First-principles data

1. 2H-WS2 in P6_3/mmc, complex formed by a vacancy on the W sublattice and a H interstitial defect, 2H, expt. lattice constants, q = -2, Cs defect symmetry: r²SCAN bond length H-S (at the defect) 1.353 Å, net spin moment 1 μB